{"formula": "monoclinic HfO2", "sg": "P21/c", "case": "Ca on Hf's site next to Zr on Hf's site, charge -1, spin 1/2, about C1 symmetry, nucleus: O with 2 Hf at 2.04 to 2.12 Å, 1 O at 2.13 Å and 1 Ca at 2.36 Å, with the most spin", "xc": "r2SCAN on HSE06 geometries", "remark": "this charge is never the stable one", "¹⁷O nuclear quadrupole coupling e²Qq/h [MHz]": -9.76, "net unpaired spin inside the atomic Voronoi polyhedron [electrons]": 0.577}